LAK on r2SCAN geometries predicts that AlSb:Si (F-43m, [Si] = 1.1×10²¹ cm⁻³, 6.25% of the Sb sublattice) (periodically repeated neutral impurity, at the pure host's r2SCAN+rVV10 lattice constants, SOC not included) (remark: not checked against measurements) has an E_F depth below E_V (undoped host in the RBA, same hole density p) of 0.281 eV and a N(E_F) of the undoped host with rigid bands at the same hole concentration of 6.1e+21 per eV per cm³. LAK on r2SCAN geometries predicts that Be-doped AlAs (F-43m, 6.8×10²⁰ cm⁻³, 3.12% of Al sites substituted) (non-SOC calculation, ordered array of neutral impurities, host at its undoped r2SCAN lattice constants) (remark: not checked against measurements) has an E_F depth below E_V (undoped host in the RBA, same hole density p) of 0.146 eV and a N(E_F) of the undoped host with rigid bands at the same hole concentration of 6.9e+21 per eV per cm³. LAK on r2SCAN+rVV10 geometries gives P-3m1 HfS2 doped with 6.2×10^20 cm^-3 N on S sites (2.08% substitution) (layered bulk, neutral dopants in a periodic supercell, undoped r2SCAN+rVV10 lattice parameters, without SOC) (remark: not checked against measurements) a Fermi energy below the valence band edge for jellium doping of the pure host to the same hole density of 0.126 eV. TASK on r2SCAN+rVV10 geometries gives 2H-WSe2 (P63/mmc) with 12.5% of the W atoms replaced by V (2.0×10²¹ cm⁻³) (layered bulk, neutral dopants in a periodic supercell, undoped r2SCAN+rVV10 lattice parameters, without SOC) (remark: not checked against measurements) an E_F depth below E_V (undoped host in the RBA, same hole density p) of 0.460 eV and a N(E_F) of the undoped host with rigid bands at the same hole concentration of 1.1e+22 per eV per cm³.